Tl4Nd3TmS8 [R-3m] by DFT-HSE06 (remark: 4f levels left out) => calculated E_gap 2.02 eV
WFeCo2 [Fm-3m] by DFT-r2SCAN => cell volume per atom 12.4 Å³ per atom